Computed values

Within rev-vdW-DF2, SiHOH adsorbed on the Mo (321) facet (remark: some starts fell apart, so it may be short-lived) is found to have a smallest bond length between Si of the adsorbate and Mo of the surface of 2.55 Å, a smallest bond length between H of the adsorbate and Mo of the surface of 1.83 Å, an O–H bond distance in the adsorbate of 0.97 Å, an O–Si bond distance in the adsorbate of 1.68 Å and a Si–H bond distance in the adsorbate of 1.73 Å.